ωB97M-V/SMD//B3LYP-D4 with 12 explicit outer waters predicts that the acid dissociation [TiF$_{2}$(OH)$_{2}$(H$_{2}$O)$_{2}$] ⇌ [TiF$_{2}$(OH)$_{3}$(H$_{2}$O)]⁻ + H⁺ in water (remark: this method missed its lab check; the method's mean absolute error on like measurements is 1.6 log units) has a negative base-10 logarithm of the acid dissociation constant at 25 °C of 7.4 and a standard Gibbs free energy of reaction at 25 °C of 42.2 kJ/mol.